Computed values

Q: What does RPBE give for S at the Σ9 (221)[1-10] symmetric tilt grain boundary in fcc Rh (1.15 solute atoms per nm²) (remark: the same calculation in r2SCAN missed its lab check)?
A: The minimum segregation energy over all sites, relative to the most stable bulk Rh site (negative if bound) is -1.48 eV.